Ba2ZnBi2(010)/BP(100) stack; r²SCAN+rVV10 with HSE06 band edges; valence offset (film less substrate) 0.63 eV; conduction offset (film less substrate) -1.29 eV
B4C(010)/BaHCl(001) stack; r²SCAN+rVV10 with HSE06 band edges; valence offset (film less substrate) 0.54 eV; conduction offset (film less substrate) -0.11 eV
MgSiAs2(110)/AgAlSe2(110) stack; r²SCAN+rVV10 with dielectric-dependent hybrid r²SCAN band edges (remark: not checked against measurements); valence offset (film less substrate) 0.74 eV; conduction offset (film less substrate) -0.07 eV
cubic CuI(100)/MgGeAs2(001) stack; HSE06 (remark: not checked against measurements); valence offset (film less substrate) 0.68 eV; conduction offset (film less substrate) 1.70 eV
BaGeO3(001)/CaSe(100) stack; r²SCAN+rVV10 with HSE06 band edges; valence offset (film less substrate) -2.91 eV; conduction offset (film less substrate) -0.25 eV
Mg4Nb2O9(0001)/Sc2O2S(0001) stack; r²SCAN+rVV10 with HSE06 band edges; valence offset (film less substrate) -2.12 eV; conduction offset (film less substrate) -0.12 eV
hexagonal MoTe2(0001)/UO2F2(0001) stack; r²SCAN+rVV10 with HSE06 band edges; valence offset (film less substrate) 2.94 eV; conduction offset (film less substrate) -0.16 eV
InAs(110)/ZnSnAs2(110) stack; HSE06 (remark: not checked against measurements); valence offset (film less substrate) -0.05 eV; conduction offset (film less substrate) -0.42 eV
P-4m2 AlInP2(112) [zincblende (110)] on F-43m AlAs(110); r²SCAN+rVV10 with dielectric-dependent hybrid r²SCAN band edges (remark: not checked against measurements); valence offset (film less substrate) -0.05 eV; conduction offset (film less substrate) 0.08 eV
ScAl3N4(010) [wurtzite (11-20)]/BaO2(110) stack; r²SCAN+rVV10 with HSE06 band edges; valence offset (film less substrate) 1.10 eV; conduction offset (film less substrate) 2.28 eV
IrAs3(110)/As2S3(010) stack; r²SCAN+rVV10 with HSE06 band edges; valence offset (film less substrate) 2.02 eV; conduction offset (film less substrate) 0.04 eV
GaF3(11-20)/BaGeO3(001) stack; r²SCAN+rVV10 with HSE06 band edges; valence offset (film less substrate) -3.10 eV; conduction offset (film less substrate) -0.84 eV
polar orthorhombic ZrO2(100)/CaZnF4(001) stack; r²SCAN+rVV10 with HSE06 band edges; valence offset (film less substrate) 1.73 eV; conduction offset (film less substrate) -0.59 eV
ZnSnSb2(100)/ZnTe(100) stack, lattice match 2; r²SCAN+rVV10 with dielectric-dependent hybrid r²SCAN band edges (remark: not checked against measurements); valence offset (film less substrate) 0.62 eV; conduction offset (film less substrate) -1.36 eV
RuAl2(001)/KO(111) stack; r²SCAN+rVV10 with HSE06 band edges; valence offset (film less substrate) 1.18 eV; conduction offset (film less substrate) -2.47 eV
P-4m2 Ga2AsP(112) [zincblende (110)] on I-42d ZnGeAs2(110), fit 2; HSE06 (remark: not checked against measurements); valence offset (film less substrate) -0.30 eV; conduction offset (film less substrate) 0.42 eV
I-42d CuGaSe2(110) on P-4m2 Si3Ge(112) [diamond structure (110)]; HSE06 (remark: not checked against measurements); valence offset (film less substrate) -0.55 eV; conduction offset (film less substrate) -0.02 eV
I-42d CuAlS2(101) on Pnma SrTa2O6(100); r²SCAN+rVV10 with HSE06 band edges; valence offset (film less substrate) 3.64 eV; conduction offset (film less substrate) 1.98 eV
ZnSnP2(100)/Si(100) stack, lattice match 3; r²SCAN+rVV10 with dielectric-dependent hybrid r²SCAN band edges (remark: this method missed its lab check); valence offset (film less substrate) 0.01 eV; conduction offset (film less substrate) 0.68 eV
CuAlS2(101)/YPtSb(110) stack; r²SCAN+rVV10 with HSE06 band edges; valence offset (film less substrate) -1.62 eV; conduction offset (film less substrate) 0.87 eV
cubic CuI(110)/CuAlTe2(110) stack; HSE06 (remark: not checked against measurements); valence offset (film less substrate) -0.37 eV; conduction offset (film less substrate) 0.07 eV
cubic HfO2(111)/BaHCl(001) stack; r²SCAN+rVV10 with HSE06 band edges; valence offset (film less substrate) -1.25 eV; conduction offset (film less substrate) -0.25 eV
I-42d ZnSnSb2(110) on F-43m GaSb(110); r²SCAN+rVV10 (remark: not checked against measurements); valence offset (film less substrate) 0.05 eV; conduction offset (film less substrate) -0.19 eV
Fm-3m PbSe(110) on F-43m ZnS(110); r²SCAN+rVV10 with HSE06 band edges; valence offset (film less substrate) 1.22 eV
P63mc CdSe(10-10) on I4/mmm Ca4As2O(001); r²SCAN+rVV10 with HSE06 band edges; valence offset (film less substrate) -0.59 eV; conduction offset (film less substrate) -1.00 eV
R-3c IrF3(01-12) on F-43m GaP(110); r²SCAN+rVV10 with HSE06 band edges; valence offset (film less substrate) -0.31 eV; conduction offset (film less substrate) 0.71 eV
NaTlO2(10-14)/BP(110) stack; r²SCAN+rVV10 with HSE06 band edges; valence offset (film less substrate) -1.07 eV; conduction offset (film less substrate) -1.19 eV
In4Te3(010)/CaB2O4(101) stack; r²SCAN+rVV10 with HSE06 band edges; valence offset (film less substrate) 4.35 eV; conduction offset (film less substrate) -2.40 eV
CaO2(001)/cubic CdS(110) stack; r²SCAN+rVV10 with HSE06 band edges; valence offset (film less substrate) -0.27 eV; conduction offset (film less substrate) 2.73 eV
AlInP2(001) [zincblende (100)]/BaMoO4(001) stack; r²SCAN+rVV10 with HSE06 band edges; valence offset (film less substrate) 3.96 eV; conduction offset (film less substrate) 0.62 eV
F-43m AlP(111)A on P-3m1 AgScSe2(0001); r²SCAN+rVV10 with HSE06 band edges; valence offset (film less substrate) -0.03 eV; conduction offset (film less substrate) 0.88 eV
P63/mmc SrCuAs(10-10) on P4/nmm PrOCl(001); r²SCAN+rVV10 with HSE06 band edges (remark: 4f levels left out); valence offset (film less substrate) 4.72 eV; conduction offset (film less substrate) -0.64 eV